DFT results

zinc-blende CdTe in F-43m, interstitial Pd by hybrid DFT (HSE06) → nearest-neighbor Pd-Te distance (charge state +1) 2.69 angstrom